First-principles data

According to DFT-HSE06, Y$_4$BaTe$_6$ [Cmcm] has a calculated band-gap energy of 0.00 eV.
At the DFT-r2SCAN level, RhGeO4 [I41md] shows a density of electronic states at ε$_F$ of 0.13 per eV per atom.